Calculated properties

## Ge2 Ru3 Si1 Zr3 (P-62m)
HSE06 results
mean atomic volume: 16.0 A^3/atom

## chalcopyrite MgGeP2, indium-for-magnesium substitution, 1-in-10 replacement
AM05 results
remark: doubtful: it includes the strain energy of another functional's geometry
energy of substitution: 1.46 eV